Compound	Symmetry	Case	Method	Remark	Electron effective mass m* [m₀]
MgMn2NbO6	P1, triclinic	-	HSE12	doubtful	3.13
C6H7N3O3	P21/c, monoclinic	(001) in-plane biaxial strain of +1.6%, no out-of-plane cell relaxation	N12	doubtful	4.99
CsCaBi	P4/nmm, tetragonal	P = 3 GPa	r2SCAN	doubtful: two programs disagree under PBEsol	0.28
SnSi4O9	C2	at 1.5 GPa	r2SCAN	doubtful	1.43
Ag3AuHg2O8	P-1	-	PBEsol	-	1.22
C3H9ClSi	P21/m	at 1 GPa	r2SCAN+rVV10	-	0.54
ZnGaAlS4	I-4, tetragonal	-	PBEsol	-	0.25
Al5NAs2P2	R3m, rhombohedral	-	HSE06	-	0.20